{"formula": "gas-phase reaction [ZrI4]2 → 2 ZrI4", "xc": "PBE0-D3(BJ)", "remark": "not checked against measurements", "dissociation enthalpy at 298 K [kJ/mol]": 49.1, "reaction entropy at 298 K and 1 bar [J/(mol K)]": 162}